DFT results

Calculations on gadolinium cuprate (I4/mmm, no. 139) with WC (remark: doubtful) yield a density of states within about 0.2 eV of the Fermi level of 0.110 states/eV per atom and a spin polarisation near the Fermi level of 6.80 %.
With GGA-PBEsol, we obtain for NiSi2 (Fm-3m) a density of states within about 0.2 eV of the Fermi level of 0.294 states/eV per atom and a mean Fermi velocity of 6.663 10⁵ m/s.
Calculations on PtPdSi2 (Pmn21) with revTPSS yield a density of states within about 0.2 eV of the Fermi level of 0.240 states/eV per atom.
Calculations on Co3NiSi4 (R3, no. 146) with r²SCAN yield a density of states within about 0.2 eV of the Fermi level of 0.379 states/eV per atom.
With GGA-PBEsol, we obtain for CaGa2 (P6/mmm) a density of states within about 0.2 eV of the Fermi level of 0.459 states/eV per atom and a mean Fermi velocity of 6.892 10⁵ m/s.
With rSCAN, we obtain for FeCoPd2 (Cmmm, no. 65) a density of states within about 0.2 eV of the Fermi level of 0.694 states/eV per atom, a mean Fermi velocity of 4.039 10⁵ m/s, a spin polarisation near the Fermi level of -62.47 % and a largest spin moment on one atom of 3.272 μB.
With GGA-PBEsol, we obtain for TiMoN2 (P-6m2, no. 187) (biaxially strained by -3% in the (10-10) plane, cell otherwise fixed) a density of states within about 0.2 eV of the Fermi level of 0.369 states/eV per atom, a mean Fermi velocity of 2.304 10⁵ m/s, an energy relative to the unstrained cell of 50.89 meV/atom and a mean in-plane stress, positive in tension of -29.05 GPa.
With GGA-PBE, we obtain for WReSe4 (P-6m2, no. 187) a density of states within about 0.2 eV of the Fermi level of 0.580 states/eV per atom, a spin polarisation near the Fermi level of 3.96 % and a largest spin moment on one atom of 0.099 μB.